{"formula": "Q³ α-cristobalite SiO2(101) surface (4.9 SiOH nm⁻²)", "case": "band of the O-H stretch of hydrogen-bonded OH bonded to Hf (one mode per cell) at the reacting site after the step O-Hf(C5H5)(NMe2)(OH)* + H2O → O-Hf(C5H5)(OH)2* + HNMe2 (earlier: HfCp(NMe2)3 binds at O-H and loses NMe2 as HNMe2, then H2O replaces the grafted group's NMe2 with OH, releasing HNMe2), 1.6 nm² cell", "xc": "PBEsol", "remark": "such values missed their lab check in r2SCAN+rVV10; the product may have lower forms", "wave number (harmonic) [1/cm]": 3403}
{"formula": "diamond-cubic Ge", "sg": "#227", "case": "substitutional aluminum, at the measured lattice, charge -1, Td symmetry, local vibrational mode: the only one, 3-fold degenerate", "xc": "RPBE", "harmonic mode frequency ω (64-site supercell, Brillouin zone sampled at one point) [1/cm]": 387}
{"formula": "β-N4Si3", "case": "silicon-site magnesium complexed with silicon-site titanium, charge -1, C1 symmetry, local vibrational mode: the highest of 4, mostly of atoms other than the defect's Mg", "xc": "RPBE at r2SCAN's lattice", "wave number within the harmonic approximation [1/cm]": 1189}
{"formula": "AlN(10-10) surface with each top-layer Al capped by one NH2 and each top-layer N by one H", "case": "band of the wag of NH2 bonded to Al and Hf (mixed with the bend of NH bonded to three Al; one mode per cell) at the reacting site after the step N-H* + N-Hf(NH2)3* → (N)2Hf(NH2)2* + NH3 (earlier: HfCl4 binds at N-H and loses Cl as HCl, then NH3 replaces the grafted group's Cl with NH2, releasing HCl (three times)), 0.9 nm² cell", "xc": "PBEsol", "remark": "the product may have lower forms", "wave number (harmonic) [1/cm]": 877}
{"formula": "4H-CSi", "case": "carbon-site chlorine complexed with the oxygen interstitial, 4H polytype, charge +1, Cs symmetry, local vibrational mode: the only one, an asymmetric Si-O-Si stretch", "xc": "PBEsol at r2SCAN's lattice", "remark": "the structure may be metastable in r2SCAN; may depend on the cell's size and k-points", "wave number within the harmonic approximation [1/cm]": 1053}
{"formula": "bare (110)-oriented Mo", "case": "band of the bend of CH bonded to two C and Mo (mixed with the bend of CH bonded to two C and two Mo; the 3rd highest in wavenumber of 6 such; 2 modes per cell) at the reacting site after the step aniline → NHPh* + H* (aniline dissociates at a bond to H), 1.1 nm² cell", "xc": "PBEsol", "remark": "such values missed their lab check in r2SCAN+rVV10; the product may have lower forms", "intensity-weighted band center in the harmonic approximation [1/cm]": 1039}
{"formula": "bare (111)-oriented Rh", "case": "band of the umbrella of CH3 bonded to In (2 modes per cell) at the reacting site after the step InMe3 → InMe2* + Me*, 1.0 nm² cell", "xc": "r2SCAN+rVV10", "remark": "such values missed their lab check in r2SCAN+rVV10; the product may have lower forms", "intensity-weighted band center in the harmonic approximation [1/cm]": 1120, "ν̃_harm with H replaced by ²H [1/cm]": 861}
{"formula": "bare (110) surface of GaAs", "case": "band of the umbrella of CH3 bonded to N (mixed with the antisymmetric deformation of CH3 bonded to Si; 2 modes per cell) at the reacting site after the step SiMe3(NMe2) → SiMe3* + NMe2*, 1.4 nm² cell", "xc": "PBEsol", "remark": "the product may have lower forms", "intensity-weighted band center in the harmonic approximation [1/cm]": 1364}
{"formula": "bare (111)-oriented Ir", "case": "band of the symmetric C-H stretch of CH2 bonded to C and Ir (mixed with the antisymmetric C-H stretch of CH3 bonded to C; one mode per cell) at the reacting site after the step ZnEt2 → ZnEt* + Et*, 1.0 nm² cell", "xc": "r2SCAN+rVV10", "remark": "such values missed their lab check in r2SCAN+rVV10; noisy force constants; the product may have lower forms", "wave number (harmonic) [1/cm]": 3000, "anharmonic vibrational frequency in the Morse approximation [1/cm]": 2864, "ν̃_harm with H replaced by ²H [1/cm]": 2179}
{"formula": "a-InGaZnO4 surface at a coverage of 6.9 OH/nm²", "case": "band of the torsion of CH3 bonded to C (2 modes per cell) at the reacting site before the step O-SiH2(NHtBu)* + H2O → O-SiH2(OH)* + tBuNH2 (earlier: SiH2(NHtBu)2 binds at O-H and loses NHtBu as tBuNH2), 1.2 nm² cell", "xc": "PBEsol", "remark": "such values missed their lab check in r2SCAN+rVV10; one small patch, and a learned potential made the glass", "intensity-weighted band center in the harmonic approximation [1/cm]": 270}
{"formula": "corundum (Al2O3)", "case": "aluminum-site silicon complexed with a native oxygen interstitial, charge +1, C1 symmetry, local vibrational mode: the 2nd highest of 2, shared by the defect's O and Si", "xc": "RPBE at r2SCAN's lattice", "remark": "its lab check passed, but had no case like this", "wave number within the harmonic approximation [1/cm]": 921}
{"formula": "polar orthorhombic HfO2", "sg": "#29", "case": "hydrogen interstitial complexed with a native oxygen interstitial, charge -1, at a 3-fold site of O, C1 symmetry, local vibrational mode: the 3rd highest of 3, a bend or wag of H across its bond to O", "xc": "HSE06 at r2SCAN's lattice", "wave number within the harmonic approximation [1/cm]": 926}